LAK run on La1 Pd5 Sn2 (I4/mmm, tetragonal) (remark: doubtful: it includes the strain energy of another functional's geometry) finished: E_form = -0.43 eV per atom
DFT (LDA) run on Au2 Ca1 Sb2 Sr3 (P-4m2, tetragonal) finished: E_form = -0.97 eV per atom
hybrid DFT (HSE06) run on Ag2 Sb1 (Fm-3m, cubic) finished: E_form = 0.07 eV per atom
PBEsol+D3 run on In2 S5 Sn1 (P1, triclinic) (remark: doubtful: it includes the strain energy of another functional's geometry) finished: E_form = -0.47 eV per atom
PET-OMat-S+D3(BJ) (machine-learned potential) run on Al1 Ga1 S1 Se2 (R3m, rhombohedral) finished: E_form = -0.80 eV per atom
hybrid DFT (HSE06) run on Ca3 Os1 Sc2 (P4/mmm, tetragonal) finished: E_form = -0.11 eV per atom
SevenNet-l3i5 (machine-learned potential) run on Al2 Cu1 Y1 (Cmcm, orthorhombic) (remark: doubtful: it relaxed to a cell whose proportions differ from the given one's by over 8%) finished: E_form = -0.50 eV per atom
PBEsol+D3 run on Cs1 H2 I4 Rb1 (I422, tetragonal) finished: E_form = -1.08 eV per atom
RPA@r2SCAN run on CsBrCl2 (R-3m) (remark: doubtful: it includes the strain energy of another functional's geometry) finished: E_form = -1.30 eV per atom
LDA+SOC run on Al2 Se3 Te1 Tl2 (P3m1, trigonal) (remark: doubtful: it includes the strain energy of another functional's geometry) finished: E_form = -0.53 eV per atom
hybrid DFT (HSE06) run on N2 Ti1 Zr3 (Amm2, orthorhombic) (remark: doubtful: it includes the strain energy of another functional's geometry) finished: E_form = -1.32 eV per atom
SCAN run on Ba5SnS6 (C2/m) (remark: doubtful: it includes the strain energy of another functional's geometry) finished: E_form = -2.07 eV per atom
DFT (PBEsol) run on K2 O6 Ru1 Y1 (Fm-3m, cubic) finished: E_form = -1.88 eV per atom
hybrid DFT (HSE06) run on Ir1 Pt1 Si2 (Pmc21, orthorhombic) finished: E_form = -0.90 eV per atom
DFT (PBEsol) run on As1 Rb1 Zn1 (P-6m2, hexagonal) finished: E_form = -0.41 eV per atom
DFT (LDA) run on Hg3 Se2 Te2 Zn1 (Amm2, orthorhombic) finished: E_form = -0.24 eV per atom
r2SCAN+rVV10 run on Si3 Te4 (R-3m, rhombohedral) finished: E_form = 0.10 eV per atom
DFT (r2SCAN) run on Cd4Al2PNO4 (Cm) finished: E_form = -1.32 eV per atom
hybrid DFT (HSE06) run on Pb3 Se6 Sn2 (C2, monoclinic) finished: E_form = -0.47 eV per atom
WC run on B1 In1 N4 Sc2 (Pm, monoclinic) finished: E_form = -1.11 eV per atom
DFT (PBEsol) run on Ag3 C6 Li1 Na2 (R32, rhombohedral) finished: E_form = 0.49 eV per atom
r2SCAN+rVV10 run on BaPdSbO6 (P312) finished: E_form = -1.52 eV per atom
DFT (PBEsol) run on Nb2 Si2 Ta1 (P4/mbm, tetragonal) finished: E_form = -0.70 eV per atom
PET-MAD-S 1.6 (machine-learned potential) run on Br4 K2 Pt1 (P4/mmm, tetragonal) finished: E_form = -1.42 eV per atom; vs experiment: formation enthalpy = -915 kJ/mol (298 K)